Relaxed structures from a DFT study of interstitial P in Ge4SeS3 (P-1)

They can include metastable forms and reference structures, such as a clean host or a free molecule. Learned potentials proposed many of the starting structures, and made any amorphous part.

A periodic cell (Ge72PS54Se18, charge +2, atomic moments summing to 0.6 μB), relaxed in r2SCAN+rVV10:
145
Lattice="6.8548 8.5378 -10.6638 6.9353 8.5062 10.6651 10.3842 -8.4173 -10.6642" pbc="T T T"
S 15.338 -2.044 -17.733
Se 17.724 0.902 -17.591
Ge 14.522 1.182 -17.395
Ge 14.247 -0.907 -14.671
Ge 18.862 4.773 -14.675
Ge 16.472 1.881 -14.637
Ge 13.078 4.754 -14.636
S 16.63 -0.539 -14.394
Se 13.222 2.234 -14.4
S 15.44 5.116 -14.322
S 21.232 5.133 -14.348
S 13.815 -0.574 -12.295
S 16.091 2.269 -12.263
S 18.375 5.032 -12.293
S 12.583 5.071 -12.26
S 11.513 -3.398 -12.231
S 10.31 2.27 -12.219
Ge 10.206 4.669 -11.981
Ge 15.986 4.678 -11.97
Ge 11.429 -0.975 -11.94
Ge 13.726 1.836 -11.915
Ge 12.53 7.478 -11.924
Ge 18.32 7.451 -11.89
Ge 10.165 7.042 -9.944
Ge 10.41 -7.274 -9.442
Ge 12.769 -4.392 -9.397
Ge 9.336 -1.64 -9.411
Ge 15.077 -1.569 -9.442
Ge 11.629 1.189 -9.353
Ge 17.391 1.185 -9.354
Ge 8.123 4 -9.393
Ge 13.913 4.022 -9.377
Ge 19.626 4.03 -9.434
Ge 16.212 6.834 -9.353
Ge 21.892 6.859 -9.405
S 12.695 -1.959 -9.165
S 10.378 -4.856 -9.088
S 15.003 0.826 -9.054
S 17.27 3.598 -9.081
S 7.95 6.433 -9.078
S 19.499 6.44 -9.109
S 10.289 9.344 -9.112
S 16.095 9.254 -9.061
S 21.837 9.297 -9.109
S 9.242 0.784 -9.045
S 11.532 3.609 -9.048
S 13.828 6.436 -9.009
S 7.538 -4.943 -6.997
S 13.208 -4.612 -7.03
Se 15.578 -1.973 -6.951
S 6.375 0.694 -6.982
S 12.133 0.772 -6.991
S 11.178 6.24 -7.032
S 16.721 6.409 -7.001
Se 9.807 -2.038 -6.926
Se 8.625 3.625 -6.896
Se 14.375 3.639 -6.895
Se 20.13 3.623 -6.947
Se 13.172 9.274 -6.902
Se 18.95 9.289 -6.924
Ge 12.327 -1.674 -6.772
Ge 7.4 6.766 -6.758
Ge 9.856 9.823 -6.787
Ge 9.915 -4.563 -6.711
Ge 6.548 -1.709 -6.719
Ge 8.736 1.076 -6.678
Ge 14.499 1.114 -6.678
Ge 11.149 3.739 -6.665
Ge 5.286 3.998 -6.737
Ge 16.889 4.012 -6.711
Ge 19.102 6.765 -6.718
Ge 15.699 9.688 -6.695
Ge 13.582 6.798 -6.643
P 9.78 7.398 -6.06
Ge 14.238 -0.995 -3.952
Ge 8.457 -1.029 -3.935
Ge 10.859 1.809 -3.92
Ge 5.019 1.886 -3.939
Ge 16.603 1.921 -3.942
Ge 7.259 4.629 -3.918
Ge 13.097 4.618 -3.884
Ge 18.833 4.682 -3.937
Ge 15.485 7.56 -3.936
Ge 11.895 10.296 -3.934
Ge 17.658 10.344 -3.938
Ge 14.212 13.242 -3.946
Se 8.619 10.644 -3.812
Se 5.182 -0.65 -3.713
Se 10.979 -0.699 -3.721
Se 4.037 4.986 -3.743
Se 15.601 5.036 -3.702
Ge 10.117 7.154 -3.727
Se 14.378 10.706 -3.705
S 7.394 2.244 -3.629
S 13.216 2.214 -3.63
S 18.971 2.277 -3.625
Se 9.876 4.801 -3.611
S 17.833 7.946 -3.637
S 16.597 13.603 -3.644
S 12.244 7.833 -3.53
S 9.166 7.863 -1.777
S 8.025 -0.617 -1.552
S 13.831 -0.624 -1.575
S 4.536 2.211 -1.571
S 16.108 2.239 -1.577
S 6.865 5.064 -1.569
S 11.457 10.719 -1.588
S 13.719 13.549 -1.58
S 2.225 -0.613 -1.468
S 10.347 2.104 -1.537
S 12.748 4.969 -1.486
S 15.025 7.892 -1.546
Ge 6.735 7.466 -1.398
Ge 7.936 1.797 -1.26
Ge 13.725 1.803 -1.269
Ge 2.147 1.883 -1.256
Ge 9.099 10.317 -1.348
Ge 11.334 13.146 -1.315
Ge 4.485 4.632 -1.238
Ge 16.074 4.66 -1.206
Ge 14.882 10.315 -1.202
Ge 13.581 15.951 -1.206
Ge 12.707 7.383 -1.074
Ge 10.393 4.48 -1.029
Ge 11.616 1.125 1.252
Ge 5.838 1.152 1.266
Ge 8.176 3.941 1.335
Ge 13.991 3.948 1.309
Ge 10.497 6.774 1.304
Ge 12.805 9.616 1.332
S 5.789 3.556 1.633
S 11.581 3.554 1.593
S 8.118 6.368 1.571
S 13.892 6.392 1.571
S 10.416 9.188 1.59
S 12.698 12.035 1.587
S 8.708 3.546 3.68
S 7.536 9.184 3.661
Se 10.969 6.404 3.773
Ge 7.695 6.788 3.93
Ge 9.902 9.53 3.948
Ge 5.21 3.944 3.98
Ge 11.082 3.877 3.968
Ge 9.626 7.45 6.763
Se 6.369 7.811 6.96

A periodic cell (Ge72PS54Se18, charge +2, atomic moments summing to 0.6 μB), relaxed in r2SCAN+rVV10:
145
Lattice="6.8548 8.5378 -10.6638 6.9353 8.5062 10.6651 10.3842 -8.4173 -10.6642" pbc="T T T"
Ge 14.454 1.323 -17.178
Ge 13.119 4.75 -14.651
Ge 14.263 -0.896 -14.617
Ge 16.516 1.864 -14.591
Ge 18.895 4.745 -14.617
S 16.634 -0.545 -14.357
Se 13.242 2.221 -14.414
S 15.49 5.097 -14.333
S 13.781 -0.593 -12.263
S 10.33 2.234 -12.263
S 12.622 5.061 -12.289
S 18.369 5.09 -12.25
S 11.513 -3.402 -12.239
S 16.102 2.247 -12.234
Ge 11.391 -0.983 -11.984
Ge 10.234 4.657 -12.012
Ge 15.969 4.658 -11.972
Ge 12.571 7.479 -11.957
Ge 13.73 1.82 -11.921
Ge 18.098 7.456 -11.896
P 21.932 6.923 -11.372
Ge 8.193 3.93 -9.474
Ge 10.492 -7.306 -9.444
Ge 12.856 -4.529 -9.37
Ge 9.324 -1.671 -9.442
Ge 15.1 -1.659 -9.404
Ge 11.658 1.134 -9.385
Ge 17.449 1.134 -9.36
Ge 13.912 3.999 -9.447
Ge 19.675 4.014 -9.447
Ge 10.51 6.788 -9.423
Ge 16.178 6.842 -9.354
S 8.105 6.369 -9.163
S 10.447 -4.922 -9.08
S 12.736 -2.101 -9.098
S 9.275 0.735 -9.082
S 15.054 0.75 -9.073
S 11.552 3.552 -9.11
S 17.339 3.574 -9.1
S 13.818 6.413 -9.069
Ge 21.548 7.237 -9.088
S 10.363 9.211 -9.129
S 16.106 9.259 -9.085
S 19.423 6.524 -8.956
S 21.795 9.47 -8.982
S 5.207 6.344 -7.205
S 10.948 6.369 -7.055
S 7.552 -4.855 -6.963
S 6.389 0.748 -7.047
S 12.179 0.711 -7.024
Se 8.636 3.584 -6.974
Se 14.416 3.592 -6.952
S 16.672 6.403 -6.978
Se 7.447 9.216 -6.977
Se 13.191 9.262 -6.962
Se 9.831 -2.075 -6.946
Ge 5.367 3.884 -6.864
Se 18.901 9.365 -6.876
Ge 12.326 -1.688 -6.753
Ge 7.619 6.715 -6.838
Ge 9.968 9.597 -6.751
Ge 9.953 -4.587 -6.698
Ge 6.533 -1.661 -6.728
Ge 8.764 1.07 -6.724
Ge 14.542 1.081 -6.73
Ge 11.138 3.968 -6.747
Ge 16.91 3.988 -6.722
Ge 13.314 6.743 -6.698
Ge 15.698 9.657 -6.71
Ge 18.971 6.846 -6.511
Ge 14.444 -1.169 -4.316
Ge 8.488 -1.035 -3.969
Ge 5.126 1.846 -4.015
Ge 10.834 1.868 -3.976
Ge 7.314 4.611 -3.972
Ge 13.084 4.633 -3.979
Ge 9.687 7.466 -4.035
Ge 15.431 7.545 -3.998
Ge 11.927 10.172 -4.012
Ge 17.652 10.346 -3.963
Ge 14.328 13.167 -4.025
Ge 16.624 1.9 -3.949
Ge 18.829 4.693 -3.932
Se 5.331 -0.672 -3.805
Se 4.029 4.999 -3.788
Se 9.827 4.961 -3.768
Se 15.594 5.019 -3.753
S 12.07 7.762 -3.782
Se 14.435 10.638 -3.789
Se 11.012 -0.654 -3.711
S 7.474 2.215 -3.686
S 13.216 2.223 -3.691
S 18.977 2.287 -3.659
S 17.799 7.932 -3.685
Se 8.644 10.651 -3.72
S 10.912 13.475 -3.654
S 16.685 13.565 -3.714
S 2.57 -0.651 -1.674
S 13.67 -0.471 -1.695
S 4.615 2.201 -1.651
S 9.168 7.784 -1.658
S 8.106 -0.623 -1.602
S 10.361 2.185 -1.61
S 16.078 2.263 -1.587
S 6.898 5.021 -1.612
S 12.697 4.992 -1.592
S 14.929 7.869 -1.636
S 11.598 10.358 -1.624
S 13.892 13.423 -1.621
Ge 12.54 7.468 -1.384
Ge 11.506 12.91 -1.357
Ge 2.271 1.728 -1.332
Ge 7.973 1.799 -1.319
Ge 13.688 2.107 -1.325
Ge 4.527 4.607 -1.305
Ge 10.316 4.603 -1.267
Ge 16.077 4.698 -1.256
Ge 6.784 7.433 -1.346
Ge 9.216 10.162 -1.258
Ge 14.888 10.284 -1.293
Ge 13.931 15.861 -1.269
Ge 5.883 1.131 1.211
Ge 10.472 6.795 1.215
Ge 12.819 9.578 1.242
Ge 11.618 1.181 1.265
Ge 8.209 3.935 1.297
Ge 13.966 4.019 1.329
S 12.727 12.019 1.468
S 5.822 3.546 1.595
S 11.587 3.595 1.608
S 8.098 6.355 1.569
S 13.883 6.427 1.566
S 10.425 9.217 1.565
S 2.969 3.465 3.654
S 8.726 3.526 3.658
Se 10.964 6.438 3.708
S 7.58 9.155 3.667
Se 9.806 12.055 3.685
Se 5.221 6.354 3.786
Ge 7.761 6.751 3.944
Ge 9.948 9.522 3.942
Ge 5.343 3.8 3.968
Ge 11.093 3.911 3.979
Ge 9.747 7.447 6.639
Se 6.464 7.774 6.972

A periodic cell (Ge32PS24Se8, atomic moments summing to 0.7 μB), relaxed in r2SCAN+rVV10:
65
Lattice="2.3529 -11.3034 -0.0003 -11.5463 -0.0593 -0.0006 -3.515 2.8268 -10.6645" pbc="T T T"
Ge -4.604 -4.533 -9.74
Ge -12.529 -7.542 -9.496
Ge -6.834 -7.432 -9.41
Ge -10.189 -4.653 -9.403
Ge -8.04 -1.758 -9.407
Ge -2.248 -1.734 -9.429
Ge -11.489 1.012 -9.318
Ge -5.672 0.979 -9.341
S -3.373 -7.901 -9.226
S -12.575 -5.1 -9.231
S -9.206 -7.861 -9.068
S -6.896 -5.004 -9.073
S -10.395 -2.225 -9.072
S -4.621 -2.186 -9.123
S -8.091 0.654 -9.052
S -13.893 0.609 -9.034
P -3.667 -5.266 -7.568
Se -0.567 -7.76 -6.96
S -9.916 -4.995 -7.046
Se -1.73 -2.193 -6.952
S -10.935 0.618 -6.983
S -5.285 0.837 -6.991
Se -6.245 -7.802 -6.94
Ge -3.699 -7.613 -6.865
Ge -1.399 -4.693 -6.892
Se -7.504 -2.166 -6.886
Ge -9.627 -7.356 -6.71
Ge -7.376 -4.694 -6.71
Ge -10.773 -1.792 -6.71
Ge -4.966 -1.762 -6.736
Ge -8.541 0.973 -6.68
Ge -2.92 1.025 -6.659
S -4.871 -4.265 -6.273
Ge -9.905 -9.56 -3.999
Ge -4.146 -9.526 -3.96
Ge -1.921 -6.741 -4.011
Ge -8.834 -1.153 -3.958
Ge -7.714 -6.766 -3.932
Ge -11.073 -3.888 -3.947
Ge -3.094 -1.115 -3.936
S -7.542 -9.178 -3.659
S -1.771 -9.141 -3.678
Se -10.956 -6.414 -3.724
Se -5.205 -6.38 -3.689
Ge -5.355 -3.845 -3.691
Se -12.124 -0.776 -3.721
Se -6.33 -0.752 -3.707
S -8.698 -3.542 -3.609
S -2.958 -3.507 -3.567
S -4.606 -9.184 -1.585
S 1.162 -9.164 -1.624
S -8.086 -6.349 -1.552
S -2.338 -6.307 -1.635
S -0.005 -3.519 -1.578
S -9.234 -0.701 -1.581
S -3.485 -0.657 -1.565
Ge -6.991 -9.588 -1.305
Ge -1.221 -9.545 -1.325
S -5.812 -3.51 -1.325
Ge -10.453 -6.824 -1.237
Ge -4.712 -6.764 -1.229
Ge -8.221 -3.931 -1.217
Ge -2.403 -3.897 -1.241
Ge -11.6 -1.16 -1.236
Ge -5.86 -1.068 -1.185

A periodic cell (Ge32PS24Se8, charge +3), relaxed in HSE06:
65
Lattice="2.3529 -11.3034 -0.0003 -11.5463 -0.0593 -0.0006 -3.515 2.8268 -10.6645" pbc="T T T"
Ge -4.889 -4.351 -10.031
Ge -2.547 -1.439 -9.963
Ge -1.039 -7.594 -9.356
Ge -6.854 -7.42 -9.431
Ge -8.073 -1.713 -9.412
Ge -11.493 1.016 -9.364
Ge -5.795 1.068 -9.364
Ge -10.094 -4.651 -9.302
S -4.889 -1.981 -9.31
S -12.573 -5.163 -9.202
S -7.073 -4.988 -9.164
S -9.201 -7.885 -9.069
S -3.418 -7.835 -9.091
S -10.404 -2.264 -9.108
S -8.161 0.692 -9.068
S -13.934 0.775 -9.121
P -2.592 -3.953 -8.411
S -9.728 -5.055 -6.959
S -10.993 0.557 -7.02
S -5.238 0.692 -7.031
Se -0.565 -7.78 -6.859
Se -6.31 -7.728 -6.936
S -3.662 -5.022 -6.878
Se -1.759 -2.323 -6.935
Se -7.624 -2.096 -6.937
Ge -10.7 -1.843 -6.753
Ge -5.128 -1.688 -6.808
Ge -3.746 -7.567 -6.725
Ge -9.559 -7.481 -6.709
Ge -7.367 -4.634 -6.743
Ge -8.626 1.021 -6.69
Ge -2.84 0.982 -6.724
Ge -1.817 -4.407 -5.39
Ge -9.859 -9.596 -4.036
Ge -4.159 -9.504 -3.977
Ge -7.63 -6.819 -4.028
Ge -8.865 -1.122 -3.965
Ge -1.798 -6.854 -3.876
Ge -5.437 -3.856 -3.933
Ge -3.111 -1.029 -3.941
Ge -10.951 -3.95 -3.831
Se -12.13 -0.828 -3.756
Se -6.358 -0.723 -3.766
S -7.5 -9.21 -3.71
S -1.735 -9.195 -3.674
Se -10.875 -6.463 -3.694
Se -5.134 -6.365 -3.747
S -8.641 -3.551 -3.63
S -3.037 -3.46 -3.557
S 1.217 -9.223 -1.652
S -4.618 -9.174 -1.624
S -8.004 -6.397 -1.635
S -5.808 -3.503 -1.576
S -9.245 -0.686 -1.615
S -3.501 -0.646 -1.579
S -2.334 -6.331 -1.496
S 0.012 -3.447 -1.439
Ge -7.005 -9.57 -1.343
Ge -1.169 -9.567 -1.344
Ge -10.311 -6.912 -1.259
Ge -4.781 -6.79 -1.253
Ge -8.148 -3.992 -1.291
Ge -5.902 -1.061 -1.259
Ge -11.603 -1.003 -1.262
Ge -2.368 -3.893 -0.925

A periodic cell (Ge32PS24Se8, charge +2, net moment 1 μB), relaxed in HSE06:
65
Lattice="2.3529 -11.3034 -0.0003 -11.5463 -0.0593 -0.0006 -3.515 2.8268 -10.6645" pbc="T T T"
Ge -11.58 1.081 -9.569
Ge -8.062 -1.75 -9.494
Ge -5.808 1.133 -9.45
Ge -6.859 -7.389 -9.41
Ge -1.17 -7.336 -9.433
Ge -10.409 -4.548 -9.409
Ge -2.3 -1.757 -9.402
Ge -4.621 -4.549 -9.345
S -10.456 -2.125 -9.183
S -9.257 -7.837 -9.105
S -3.531 -7.738 -9.133
S -12.799 -4.993 -9.123
S -4.674 -2.114 -9.077
S -13.915 0.634 -9.069
S -8.186 0.668 -9.143
S -7.021 -4.998 -9.037
S -10.819 0.531 -7.099
S -5.494 0.763 -7.077
S -4.094 -4.933 -7.008
S -10.005 -4.701 -7.014
Se -7.583 -2.114 -6.973
Se -6.365 -7.828 -6.935
Se -0.669 -7.697 -6.937
Se -1.726 -2.103 -6.929
Ge -9.718 -7.263 -6.809
Ge -10.729 -2.12 -6.79
Ge -8.234 0.999 -6.753
Ge -2.969 1.071 -6.761
Ge -3.887 -7.32 -6.743
Ge -7.582 -4.617 -6.695
Ge -1.72 -4.621 -6.731
Ge -5.112 -1.627 -6.742
P -9.83 -9.625 -6.073
Ge -4.097 -9.537 -4.005
Ge -7.661 -6.797 -3.971
Ge -1.92 -6.74 -3.999
Ge -11.045 -3.955 -3.999
Ge -5.328 -3.864 -3.994
Ge -8.791 -1.181 -3.96
Ge -3.123 -1.1 -3.959
Ge -9.424 -9.933 -3.758
Se -10.931 -6.468 -3.818
Se -5.175 -6.401 -3.759
Se -6.282 -0.762 -3.781
S -1.745 -9.151 -3.726
S -8.677 -3.575 -3.697
S -2.955 -3.481 -3.686
Se -12.033 -0.974 -3.718
S -7.306 -9.257 -3.577
S 1.188 -9.167 -1.818
S -4.511 -9.19 -1.616
S -8.073 -6.351 -1.616
S -2.308 -6.31 -1.626
S 0.015 -3.599 -1.619
S -5.786 -3.529 -1.624
S -3.476 -0.667 -1.591
S -9.143 -0.792 -1.529
Ge -1.244 -9.564 -1.4
Ge -10.428 -6.768 -1.345
Ge -4.656 -6.767 -1.264
Ge -8.166 -3.935 -1.34
Ge -2.405 -3.909 -1.334
Ge -5.848 -1.118 -1.278
Ge -6.836 -9.671 -1.151
Ge -11.527 -1.274 -1.162

A periodic cell (Ge32PS24Se8, charge +1), relaxed in HSE06:
65
Lattice="2.3529 -11.3034 -0.0003 -11.5463 -0.0593 -0.0006 -3.515 2.8268 -10.6645" pbc="T T T"
Ge -4.654 -4.426 -9.973
Ge -8.244 -1.589 -9.609
Ge -6.778 -7.622 -9.382
Ge -12.512 -7.538 -9.397
Ge -10.251 -4.637 -9.387
Ge -2.358 -1.719 -9.405
S -6.948 -5.053 -9.347
Ge -11.59 0.922 -9.279
Ge -5.766 1.042 -9.303
S -3.364 -7.848 -9.182
S -9.152 -7.964 -9.058
S -12.595 -5.101 -9.056
S -4.726 -2.168 -9.14
S -10.503 -2.256 -9.027
S -14.018 0.615 -8.979
S -8.24 0.779 -9.044
S -3.949 -5.191 -7.6
Ge -7.341 -4.36 -7.255
S -9.467 -5.135 -6.966
Se -6.259 -7.804 -6.88
Se -0.458 -7.751 -6.889
Se -1.867 -2.166 -6.915
Se -7.617 -2.03 -6.937
S -11.047 0.586 -6.942
S -5.473 1.038 -6.921
Ge -3.643 -7.789 -6.802
Ge -1.666 -4.675 -6.768
Ge -5.062 -1.881 -6.775
Ge -9.436 -7.594 -6.695
Ge -8.65 0.975 -6.657
Ge -10.89 -1.81 -6.641
Ge -3.061 1.02 -6.614
P -5.241 -4.29 -6.241
Ge -9.933 -9.605 -3.952
Ge -1.925 -6.785 -3.974
Ge -4.169 -9.563 -3.925
Ge -7.718 -6.816 -3.901
Ge -11.095 -3.933 -3.905
Ge -8.886 -1.183 -3.895
Ge -3.15 -1.127 -3.928
Se -10.967 -6.464 -3.711
Se -5.209 -6.426 -3.673
Ge -5.449 -3.91 -3.685
Se -12.161 -0.828 -3.704
Se -6.366 -0.79 -3.683
S -7.57 -9.213 -3.627
S -1.793 -9.171 -3.649
S -8.742 -3.567 -3.556
S -3.059 -3.541 -3.633
S -4.655 -9.203 -1.581
S 1.135 -9.191 -1.597
S -2.394 -6.31 -1.594
S -0.084 -3.531 -1.57
S -8.074 -6.39 -1.54
S -9.283 -0.742 -1.542
S -3.521 -0.7 -1.549
Ge -7.032 -9.628 -1.291
Ge -1.243 -9.599 -1.321
Ge -10.428 -6.845 -1.258
Ge -2.485 -3.876 -1.302
Ge -4.776 -6.79 -1.235
Ge -8.293 -3.966 -1.178
S -5.883 -3.503 -1.245
Ge -5.901 -1.062 -1.178
Ge -0.113 -1.114 -1.217

A periodic cell (Ge32PS24Se8, net moment 1 μB), relaxed in HSE06:
65
Lattice="2.3529 -11.3034 -0.0003 -11.5463 -0.0593 -0.0006 -3.515 2.8268 -10.6645" pbc="T T T"
Ge -2.256 -1.782 -9.475
Ge -11.443 1.023 -9.452
Ge -6.861 -7.391 -9.419
Ge -1.059 -7.389 -9.431
Ge -10.319 -4.623 -9.359
Ge -8.066 -1.754 -9.423
Ge -5.718 1.053 -9.42
Ge -4.544 -4.604 -9.339
S -13.85 0.599 -9.338
S -9.219 -7.864 -9.106
S -12.7 -5.032 -9.078
S -10.427 -2.21 -9.077
S -4.627 -2.196 -9.094
S -8.111 0.659 -9.087
S -3.429 -7.844 -9.03
S -6.923 -4.993 -9.039
S -10.966 0.627 -7.073
S -5.152 0.651 -7.109
Se -0.563 -7.775 -6.982
S -9.771 -5.043 -7.017
S -3.994 -5.015 -7
Se -1.788 -2.095 -6.96
Ge -2.762 0.994 -6.982
Se -6.362 -7.79 -6.94
Se -7.542 -2.124 -6.942
Ge -9.603 -7.448 -6.735
Ge -3.849 -7.409 -6.663
Ge -7.415 -4.648 -6.68
Ge -1.624 -4.626 -6.715
Ge -10.83 -1.756 -6.71
Ge -5.024 -1.734 -6.735
Ge -8.599 0.981 -6.733
S -0.876 -9.894 -4.385
Ge -7.668 -6.867 -3.95
Ge -11.108 -3.891 -3.971
Ge -5.18 -3.885 -3.992
Ge -8.877 -1.122 -3.952
Ge -9.92 -9.53 -3.942
Ge -3.14 -1.093 -3.933
Ge -4.357 -9.476 -3.759
Ge -2.05 -6.546 -3.8
Se -12.147 -0.757 -3.781
Se -11.049 -6.421 -3.723
Se -5.178 -6.406 -3.708
S -2.819 -3.695 -3.656
S -8.721 -3.527 -3.672
Se -6.374 -0.671 -3.709
S -7.381 -9.224 -3.607
P -2.088 -8.89 -3.098
S 1.147 -9.151 -1.59
S -8.101 -6.364 -1.605
S -5.763 -3.524 -1.634
S -0.019 -3.511 -1.613
S -9.264 -0.695 -1.599
S -3.49 -0.671 -1.551
S -4.724 -9.118 -1.434
S -2.386 -6.256 -1.449
Ge -8.163 -3.936 -1.351
Ge -7.103 -9.572 -1.26
Ge -10.47 -6.788 -1.258
Ge -2.435 -3.837 -1.315
Ge -11.616 -1.161 -1.264
Ge -4.77 -6.68 -1.182
Ge -5.856 -1.124 -1.239
Ge -1.135 -9.639 -0.938

A periodic cell (Ge32PS24Se8, charge -1), relaxed in HSE06:
65
Lattice="2.3529 -11.3034 -0.0003 -11.5463 -0.0593 -0.0006 -3.515 2.8268 -10.6645" pbc="T T T"
Ge -10.314 -4.606 -9.732
Ge -6.759 -7.504 -9.524
Ge -4.43 -4.632 -9.452
Ge -12.571 -7.461 -9.419
Ge -8.023 -1.794 -9.434
Ge -2.253 -1.756 -9.4
Ge -11.426 0.946 -9.381
Ge -5.7 1.025 -9.348
S -9.135 -7.938 -9.249
S -6.803 -5.08 -9.245
S -3.403 -7.85 -9.111
S -12.606 -5.058 -9.056
S -10.371 -2.264 -9.098
S -4.621 -2.204 -9.098
S -13.846 0.604 -9.082
S -8.106 0.618 -9.078
P -9.427 -5.298 -7.594
S -4.097 -4.987 -7.144
S -11.049 0.795 -7.059
Se -6.329 -7.811 -7.014
Se -0.484 -7.786 -6.964
Se -7.513 -2.221 -6.976
S -5.144 0.617 -7.029
Ge -9.469 -7.632 -6.891
Ge -7.176 -4.752 -6.892
Se -1.748 -2.129 -6.895
Ge -3.838 -7.325 -6.776
Ge -1.56 -4.674 -6.689
Ge -10.738 -1.831 -6.723
Ge -5.008 -1.796 -6.744
Ge -8.696 0.968 -6.728
Ge -2.755 0.988 -6.729
S -10.593 -4.296 -6.25
Ge -7.677 -6.778 -4.077
Ge -9.905 -9.571 -4.004
Ge -4.123 -9.542 -4.002
Ge -5.276 -3.874 -3.972
Ge -3.041 -1.153 -3.994
Ge -1.912 -6.751 -3.95
Ge -8.858 -1.174 -3.947
Se -5.166 -6.403 -3.808
S -7.533 -9.18 -3.745
S -1.761 -9.164 -3.673
Se -10.955 -6.425 -3.701
Ge -11.109 -3.885 -3.7
Se -12.09 -0.797 -3.73
Se -6.341 -0.764 -3.745
S -8.709 -3.551 -3.551
S -2.902 -3.534 -3.625
S -4.637 -9.182 -1.657
S -8.071 -6.376 -1.702
S 1.186 -9.175 -1.633
S -2.282 -6.34 -1.59
S -5.756 -3.562 -1.603
S -9.261 -0.694 -1.601
S -3.449 -0.693 -1.623
Ge -7.031 -9.571 -1.383
Ge -1.197 -9.581 -1.337
Ge -10.431 -6.82 -1.257
Ge -4.675 -6.776 -1.3
Ge -8.141 -3.98 -1.252
S -0.022 -3.488 -1.33
Ge -5.808 -1.149 -1.266
Ge -2.42 -3.931 -1.235
Ge -11.62 -1.115 -1.206

A periodic cell (Ge32PS24Se8, charge +1), relaxed in HSE06:
65
Lattice="2.3529 -11.3034 -0.0003 -11.5463 -0.0593 -0.0006 -3.515 2.8268 -10.6645" pbc="T T T"
Ge -4.698 -4.513 -9.785
Ge -1.077 -7.453 -9.468
Ge -6.887 -7.472 -9.384
Ge -10.335 -4.627 -9.394
Ge -8.163 -1.726 -9.438
Ge -2.3 -1.741 -9.408
Ge -5.806 1.052 -9.362
Ge -11.58 1.019 -9.301
S -3.475 -7.833 -9.186
S -12.708 -5.085 -9.167
S -6.982 -5.021 -9.108
S -10.5 -2.194 -9.071
S -4.697 -2.172 -9.146
S -8.214 0.673 -9.057
S -9.26 -7.855 -9.049
S -13.986 0.589 -9.009
S -3.813 -5.192 -7.381
S -10.026 -4.987 -7.036
S -11.05 0.629 -6.973
S -5.43 0.944 -6.977
Se -6.31 -7.816 -6.907
Se -0.62 -7.782 -6.947
Se -1.807 -2.201 -6.929
Se -7.61 -2.132 -6.901
Ge -3.748 -7.777 -6.8
Ge -1.362 -4.695 -6.8
Ge -7.433 -4.637 -6.799
Ge -5.104 -1.735 -6.833
Ge -9.684 -7.357 -6.706
Ge -10.863 -1.77 -6.696
Ge -8.668 0.964 -6.678
Ge -3.024 1.01 -6.659
P -5.086 -4.093 -6.199
Ge -9.937 -9.584 -3.98
Ge -1.894 -6.804 -3.957
Ge -4.151 -9.593 -3.947
Ge -7.726 -6.795 -3.934
Ge -11.07 -3.926 -3.944
Ge -8.876 -1.177 -3.941
Ge -3.123 -1.145 -3.927
S -7.573 -9.191 -3.654
S -1.779 -9.197 -3.664
Se -10.934 -6.461 -3.742
Se -5.165 -6.468 -3.704
Ge -5.199 -4.014 -3.712
Se -12.163 -0.813 -3.727
Se -6.358 -0.819 -3.714
S -8.712 -3.564 -3.603
S -2.92 -3.566 -3.559
S -4.639 -9.231 -1.59
S 1.137 -9.19 -1.612
S -8.085 -6.382 -1.558
S -0.021 -3.529 -1.581
S -9.289 -0.715 -1.578
S -3.52 -0.695 -1.563
S -2.305 -6.376 -1.546
S -5.838 -3.534 -1.403
Ge -7.038 -9.608 -1.305
Ge -1.243 -9.594 -1.323
Ge -10.445 -6.842 -1.26
Ge -4.7 -6.832 -1.208
Ge -8.243 -3.964 -1.23
Ge -2.384 -3.937 -1.204
Ge -11.647 -1.17 -1.239
Ge -5.898 -1.1 -1.203

A periodic cell (Ge32PS24Se8, charge +3), relaxed in DD-RSH-CAM:
65
Lattice="2.3529 -11.3034 -0.0003 -11.5463 -0.0593 -0.0006 -3.515 2.8268 -10.6645" pbc="T T T"
Ge -4.882 -4.359 -10.037
Ge -2.538 -1.443 -9.967
Ge -1.04 -7.595 -9.366
Ge -6.854 -7.421 -9.44
Ge -8.076 -1.713 -9.418
Ge -11.492 1.014 -9.366
Ge -5.794 1.067 -9.367
Ge -10.096 -4.654 -9.309
S -4.886 -1.986 -9.308
S -12.58 -5.163 -9.222
S -7.072 -4.99 -9.171
S -9.201 -7.886 -9.072
S -3.419 -7.836 -9.093
S -10.407 -2.266 -9.111
S -8.164 0.695 -9.07
S -13.934 0.777 -9.122
P -2.6 -3.955 -8.422
S -9.727 -5.056 -6.96
S -10.993 0.557 -7.017
S -5.237 0.692 -7.03
Se -0.565 -7.775 -6.858
Se -6.31 -7.723 -6.937
S -3.661 -5.022 -6.88
Se -1.759 -2.322 -6.936
Se -7.629 -2.096 -6.937
Ge -5.127 -1.69 -6.801
Ge -3.74 -7.563 -6.72
Ge -9.555 -7.482 -6.705
Ge -7.363 -4.637 -6.74
Ge -10.702 -1.845 -6.748
Ge -8.626 1.021 -6.685
Ge -2.837 0.98 -6.72
Ge -1.821 -4.404 -5.385
Ge -9.863 -9.595 -4.042
Ge -4.161 -9.501 -3.98
Ge -7.631 -6.817 -4.033
Ge -8.866 -1.123 -3.97
Ge -1.798 -6.855 -3.883
Ge -5.445 -3.852 -3.932
Ge -3.115 -1.029 -3.943
Ge -10.951 -3.945 -3.839
Se -12.129 -0.831 -3.754
Se -6.355 -0.724 -3.765
S -7.501 -9.209 -3.712
S -1.736 -9.2 -3.677
Se -10.872 -6.463 -3.698
Se -5.132 -6.363 -3.744
S -8.636 -3.551 -3.63
S -3.045 -3.459 -3.55
S -4.616 -9.176 -1.62
S 1.217 -9.225 -1.65
S -8.002 -6.396 -1.633
S -5.808 -3.502 -1.566
S -9.242 -0.686 -1.613
S -3.5 -0.644 -1.572
S -2.33 -6.329 -1.498
S 0.013 -3.445 -1.437
Ge -7.005 -9.569 -1.338
Ge -1.169 -9.565 -1.341
Ge -10.31 -6.913 -1.257
Ge -8.15 -3.99 -1.284
Ge -11.601 -1.003 -1.253
Ge -4.776 -6.79 -1.241
Ge -5.903 -1.06 -1.247
Ge -2.37 -3.888 -0.909
